First-principles data

Compound  System  Method  Remark  Shortest Sb-Ni distance from the solute [Å]  Shortest Sb-Si distance from the solute [Å]  Sb solute charge from Bader analysis [e]  Sb solute Voronoi volume [Å3]
Sb substituting for Si at the coincidence interface of Pnma NiSi(010) with Ta-terminated WC-type TaN(0001)  optimal segregation site, A = 1.42 nm² per solute, coincidence lattice of 5:19 surface meshes, azimuthal rotation 7.4°, TaN strained by 3.5% and -3%  DFT-r2SCAN  an idealized interface, with no sites tried inside the TaN  2.48  2.78  0.34  14.7